DFT results

## zircon-type hafnium silicate, Ti$_{\mathrm{Hf}}$-N$_{\mathrm{O}}$ associate, charge 0, spin 1/2, about Cs symmetry
r2SCAN on HSE06 geometries results
total hafnium spin population: -0.01 electrons
total nitrogen spin population: 0.85 electrons
total oxygen spin population: 0.17 electrons
total silicon spin population: 0.01 electrons
total titanium spin population: -0.02 electrons